Simulation summary

Ga on Se's site in free-standing monolayer 2H-WSe2 was studied in r2SCAN+rVV10 (remark: a lower bound, as the guest's own compounds aren't counted; not checked against measurements), where its zero-charge defect formation energy, tungsten-rich growth conditions, solid Ga as reference phase equals 2.78 eV and its zero-charge defect formation energy, selenium-rich growth conditions, solid Ga as reference phase equals 3.59 eV.
W on Mo's site beside a vacancy of S in free-standing monolayer 2H-MoS2 was studied in rev-vdW-DF2 (remark: a lower bound, as the guest's own compounds aren't counted; not checked against measurements), where its neutral defect formation energy (Mo-rich, W from bcc W) equals 1.67 eV and its neutral defect formation energy (S-rich, W from bcc W) equals 0.34 eV.
In on S's site in free-standing monolayer 2H-WS2 was studied in rev-vdW-DF2 (remark: not checked against measurements), where its q = 0 formation energy w.r.t. solid In and α-S equals 3.19 eV.